Simulation summary

[DFT (LDA)] rhombohedral MnFe [R-3m]: density of states within about 0.4 eV of the Fermi level = 1.406 states/eV per atom, spin polarisation near the Fermi level = 47.73 %, largest spin moment on one atom = 1.575 μB, magnetocrystalline anisotropy (positive for an easy axis) = 0.000 meV/atom, magnetocrystalline anisotropy per volume (positive for an easy axis) = 0.004 MJ/m³, orbital moment of the most magnetic element = 0.041 μB
[DFT-PBEsol] orthorhombic Cr3CAs [Cmcm], neutral V(C) center, 30-atom cell (remark: not the ground state): density of states within about 0.4 eV of the Fermi level = 1.039 states/eV per atom, spin polarisation near the Fermi level = 3.23 %, net spin moment of the cell = 7.046 μB, largest spin moment on one atom = 0.743 μB
[DFT-HSE06] calcium titanate-type MgAl2O4, Ge(Mg) center, 1 in 6: substitution energy = 5.55 eV
[DFT-r2SCAN] Nb2Mo3 [R-3m], (10-11) surface, 11.2 Å film: mean distance to the nearest neighbour = 2.680 Å, distance between the film's outermost nuclei = 10.28 Å, shortest distance between two atoms = 2.644 Å
[DFT-HSE06] SnGeSe4 [P-42c], neutral Se vacancy, 24-atom cell: theoretical widest gap near the Fermi level = 1.370 eV, theoretical gap between filled and empty levels = 1.370 eV
[PBEsol+DMFT] rutile VO2: largest lasting moment of a d shell in the paramagnet = 0.640 μB, largest instantaneous moment of a d shell = 1.573 μB
[PET-MAD-S 1.6 (machine-learned potential)] MgHfTi2C [P4/mmm], neutral Ti vacancy, 30-atom cell, from the pure elements: defect formation energy = 3.49 eV
[DFT-r2SCAN] SrMn2F6 [P-31m], neutral F vacancy, 27-atom cell: largest shift of a host atom = 0.129 Å
[MVS] tetragonal FePdP [P4/nmm], As(P) center, 1 in 8: density of states within about 0.4 eV of the Fermi level = 0.759 states/eV per atom, spin polarisation near the Fermi level = -67.51 %, net spin moment of the cell = 7.677 μB, largest spin moment on one atom = 1.189 μB
[PET-OMat-S (machine-learned potential)] monoclinic MgZn7SeTe7 [Cm], neutral V(Zn) center (site 1 of 7), 32-atom cell, from the pure elements: defect formation energy = 2.11 eV
[DFT-r2SCAN] Ga2NP, (110) film, about 9 Å thick (on the ordered crystal's own axes), with As for the outermost P: electron affinity = 3.78 eV
[WC] MnFe2Ni4Ga [Amm2]: net moment = 1.21 μB/atom
[r2SCAN+rVV10] orthorhombic Cd2HgTe3 (100) [Pmn2_1], 6.9 Å film: surface energy = 0.34 J/m2
[DFT-PBEsol] Ag4CuZn5 [P4/mmm], (110) surface, 6.3 Å film: work function = 4.60 eV
[DFT-r2SCAN] monoclinic Sn2GeSi3C2 [Pm]: energy of formation = 0.60 eV/atom
[HISS] orthorhombic BiAsS3 [Pnma]: theoretical band gap = 1.85 eV
[LAK] scheelite-type ScVO4, As(V) center, 1 in 8 (remark: doubtful: it includes the strain energy of another functional's geometry): substitution energy = 3.75 eV
[DFT-HSE06] orthorhombic Ca2MgS3 (001) [Immm], 11.6 Å film: electron affinity = 1.53 eV
[DFT-HSE06] L12 TaRh3, Mo(Rh) center, 1 in 24: density of states within about 0.4 eV of the Fermi level = 0.392 states/eV per atom
[HISS] Cr3Fe3GeAs2 [P-62m], (10-10) surface, 20.4 Å film: net moment = 2.00 μB/atom
[TASK] tetragonal KCaAs (100) [P4/nmm], 5.1 Å film: ionization energy = 2.01 eV
[r2SCAN+rVV10] PdCrO4 [I41md], (110) surface, 4.5 Å film: largest spin moment on one atom = 0.000 μB
[DFT (LDA)] cubic PbTe2 (001) [Pa-3], 11.4 Å film: electron affinity = 4.07 eV
[DFT-r2SCAN] rhombohedral Ga5NP3As (11-20) [R3m], 3.8 Å film: ionization energy = 5.93 eV
[PET-OMat-S (machine-learned potential)] monoclinic Cd3Zn3TeS3Se2 [Cm]: transverse speed of sound in a polycrystal = 2.051 km/s, elastic Debye temperature = 231.6 K
[WC] trigonal BiGaTeO6 (11-20) [P312], 10.4 Å film: ionization energy = 6.95 eV
[PET-MAD-S 1.6 (machine-learned potential)] tetragonal FrLiHgS2 [I-4m2], neutral V(Li) center, 25-atom cell, from the pure elements: defect formation energy = 2.05 eV
[DFT-r2SCAN] hexagonal Fe6SiGe2 (10-10) [P-62m], 16.7 Å film: work function = 4.65 eV
[DFT-PBEsol] hexagonal Nb4InC2P (11-20) [P-6m2], 6.4 Å film: density of states within about 0.2 eV of the Fermi level = 0.648 states/eV per atom
[DFT-r2SCAN] monoclinic MgCd2ZnO4 [P2/m], neutral V(Zn) center, 32-atom cell: mean outward shift of the defect site's first shell of neighbours = 0.197 Å, largest shift of a host atom = 0.202 Å
[r2SCAN+SOC] monoclinic MoReS3Se [Cm], sheet, 2 layers: density of states within about 0.2 eV of the Fermi level = 0.485 states/eV per atom
[DFT-r2SCAN] triclinic Y3GaSe4S2 [P1] (remark: doubtful): hole mass (harmonic mean over directions) = 0.595 m_e